First-principles data

crystal  system  method  remark  result
GaAs  substitutional nickel on the gallium site, M_tot = 2 μ_B at q = -1, M_tot = 1 μ_B at q = -2  HISS  -  generalized coordinate change ΔQ, charge states -1/-2 2.08 amu^½ Å; maximum displacement of any atom between the q = -1 and q = -2 geometries 0.12 Å
AlN in the amorphous state  one Ne atom, transition state at the bottleneck of one cell, ring of 4 Al and 4 N atoms, centered 1.24 Å from the nearest atom of the unperturbed glass, shortest Ne–Al distance 1.94 Å  r²SCAN+rVV10  a learned potential made the glass; bonds of the glass change  highest harmonic frequency of the guest (host atoms fixed) 480 cm⁻¹; ω_harm of the guest (2nd highest mode, fixed host) 340 cm⁻¹
180° domain wall on (010) in polar orthorhombic (Pca21) HfO2  tetragonal mode not reversed, polar layers shifted ½ cell, strain ⊥ P: 0% along a, +3% along b  r²SCAN+rVV10  -  average bond length of Hf in the domain interior 2.157 Å; lav(Hf), domain wall 2.191 Å; mean hafnium bond length at the transition state of the moving domain wall 2.136 Å
C2H5* → CH3* + CH2* on the Mo/N-terminated β-Mo2N(001) surface  -  r²SCAN+rVV10//rev-vdW-DF2  not checked against measurements  energy of reaction with all species adsorbed separately -0.10 eV